Computed values

1. LuHfRu2 (space group Fm-3m): r2SCAN meta-GGA magnetic moment per atom 0.00 μ_B/atom
2. BaSn2O2(OH)2 (space group P21/m): r2SCAN+rVV10 magnetic moment per atom 0.00 μ_B/atom
3. Ba3WN4 (space group Pbca): r2SCAN meta-GGA magnetic moment per atom 0.00 μ_B/atom
4. Li3LaPd2 (space group C2/m): r2SCAN meta-GGA magnetic moment per atom 0.00 μ_B/atom
5. BaErCuS3 (space group Cmcm): r2SCAN+rVV10 (remark: 4f moments left out) magnetic moment per atom 0.00 μ_B/atom
6. ThFeAsN (space group P4/nmm): BEEF-vdW magnetic moment per atom 0.00 μ_B/atom
7. Cu7HgIn8Te16 (space group I-4): HSEsol magnetic moment per atom 0.00 μ_B/atom
8. CrTiTe4 (space group C2/m): r2SCAN+rVV10 (remark: the magnetic order is undecided) magnetic moment per atom 0.44 μ_B/atom
9. Cu2Ga2TeS3 (space group C2): HSE06 hybrid DFT magnetic moment per atom 0.00 μ_B/atom
10. CoIr (space group I41/amd): r2SCAN meta-GGA magnetic moment per atom 0.94 μ_B/atom
11. marcasite FeS2 (space group Pnnm): r2SCAN meta-GGA magnetic moment per atom 0.00 μ_B/atom
12. Zr2TcRh (space group Fm-3m): r2SCAN meta-GGA magnetic moment per atom 0.00 μ_B/atom
13. Ta13Cr3 (space group Amm2): r2SCAN meta-GGA magnetic moment per atom 0.00 μ_B/atom
14. Cu8Mg4Ge4Te15Cl (space group Cm): DFT (PBEsol) magnetic moment per atom 0.00 μ_B/atom
15. C5H9O2N (space group P21/c): r2SCAN+rVV10 magnetic moment per atom 0.00 μ_B/atom
16. Sr3TiVO7 (space group I4mm): r2SCAN+U (remark: the magnetic order is undecided) magnetic moment per atom 0.00 μ_B/atom